Computed values

Au2Ag (space group Immm, #71), neutral missing Ag atom, 27-atom supercell
functional: PBE
N(E) within ~0.4 eV of E_F: 0.242 states/eV per atom